DFT results

B1 magnesia, hydrogen–scandium complex (H_i–Sc_Mg), charge +1, spin 1/2, about C3v symmetry, nucleus: Mg with 6 O at 2.08 to 2.11 Å, 3.38 Å from the atom with the most spin, mean of 3 alike; PBEsol on HSE06 geometries (remark: this charge is never the stable one); ²⁵Mg quadrupolar coupling constant CQ -0.86 MHz; spin-up minus spin-down electron count in the atom's Voronoi cell 0.003 electrons